First-principles data

We ran HSE06 hybrid DFT on the Fe_i defect in cristobalite-like germanium diselenide (space group #122) (remark: this charge state isn't settled) and found that its Fe–Se nearest-neighbour bond length for charge +2 is 2.52 angstrom, its Fe–Se nearest-neighbour bond length for charge +1 is 2.47 angstrom, its Fe–Se nearest-neighbour bond length for charge 0 is 2.43 angstrom and its Fe–Se nearest-neighbour bond length for charge -2 is 2.41 angstrom.